{"formula": "reaction Ni2Al3(s) + Ni(EtCp)2(g) → 3 NiAl(s) + 19/2 C(s) + 9/2 CH4(g)", "xc": "optB88-vdW//rev-vdW-DF2", "remark": "this method missed its lab check, putting depositions too far uphill", "electronic reaction energy [eV]": -6.61, "reaction free energy with each gas at 1 bar (200 °C) [eV]": -8.73, "reaction free energy with each gas at 1 bar (300 °C) [eV]": -9.11, "reaction free energy with each gas at 1 bar (400 °C) [eV]": -9.48}
{"formula": "zincblende ZnS", "case": "N on the S site (N_S), spin magnetic moments of 0 and 1 μB in charge states +1 and 0, respectively", "xc": "HSE06 hybrid DFT", "remark": "it has rearranged away from the named sites; such values missed their lab check", "relaxation energy (charge 0, from the geometry of charge +1) [eV]": 3.25}